Computed values

Task: estimate the PET-OMAD-S+D3(BJ) (machine-learned potential) result for In2GaAl3N6 (P3m1).
Answer: cell volume per atom 9.7 Å^3/atom

Q: What does GGA-PBEsol give for TaVCN (P3m1) (biaxially strained by +3% in the (10-10) plane)?
A: The cell volume per atom is 10.3 Å^3/atom.